reaction Hf(CH3)2Cp2* → Hf(cyclo[CCHCHCHCH])(CH3)2(Cp)* + H* on Hf/N-terminated HfN(100); rev-vdW-DF2 (remark: this method puts whole depositions too far uphill; an adsorbed state has a lower form, perhaps behind a barrier); reaction energy at infinite separation of the adsorbed species -1.73 eV
amorphous SrTiO3, reaction Ti-O + HCl → Ti-Cl + H-O of one molecule with one Ti-O bond, at one 1.79 Å bond picked for a low transition state, with the attacked Ti bonded to 5 O, and the leaving O to 2 Ti and 1 Sr at angles of 106° and 157° to the bond; r2SCAN on r2SCAN+rVV10 geometries (remark: the same calculation in r2SCAN+rVV10 missed its lab check on reaction energies; a learned potential made the glass; other bonds change too; the search is unsure in glasses with a metal; the molecule falls apart with no barrier; the attacked bond doesn't fully break); reaction energy ΔE referenced to the isolated molecule and the bare glass, negative if favorable -0.56 eV
cyclo[C(CHCH2)CCCHCH]* -> cyclo[C(CHCH)CCCHCH]* + H* on Al-terminated NiAl(100); optB88-vdW//rev-vdW-DF2 (remark: not checked against measurements); reaction energy at infinite separation of the adsorbed species -0.31 eV
the reaction CH3OH* → CH3O* + H* on Ru(10-15) precovered with 1.2 dmpd per nm², 1.69 nm² cell, dmpd: 2,4-dimethylpentadienyl; RPBE//rev-vdW-DF2 (remark: not checked against measurements); reaction energy at infinite separation of the adsorbed species -0.68 eV